Task: estimate the r²SCAN result for Na$_{5}$Sb (Pmmn).
Answer: shear modulus G 7 GPa and elastic modulus (E) 17 GPa

Q: What does PBEsol give for Sr$_{2}$AlGeO$_{6}$ (Fm$\bar{3}$m)?
A: The shear modulus G is 107 GPa and the elastic modulus (E) is 267 GPa.

Q: What does r2SCAN+rVV10 give for AgGaGeSe$_{4}$ (I$\bar{4}$)?
A: The shear modulus G is 20 GPa and the elastic modulus (E) is 50 GPa.

Q: What does r2SCAN+U give for K$_{4}$NaCaNi$_{6}$O$_{12}$ (P1)?
A: The shear modulus G is 27 GPa and the elastic modulus (E) is 70 GPa.

Q: What does r²SCAN give for Sc$_{3}$Hf$_{3}$Os$_{4}$Ir$_{2}$ (P$\bar{3}$m1)?
A: The shear modulus G is 112 GPa and the elastic modulus (E) is 286 GPa.

Q: What does r²SCAN give for Zn$_{2}$BiSb$_{3}$ (P2$_{1}$/c)?
A: The shear modulus G is 22 GPa and the elastic modulus (E) is 56 GPa.

Q: What does r²SCAN give for LiSc$_{2}$O$_{3}$ (I4/mmm)?
A: The shear modulus G is 112 GPa and the elastic modulus (E) is 276 GPa.

Q: What does r²SCAN give for Hf$_{4}$InGaC$_{2}$ (Pmma)?
A: The shear modulus G is 104 GPa and the elastic modulus (E) is 251 GPa.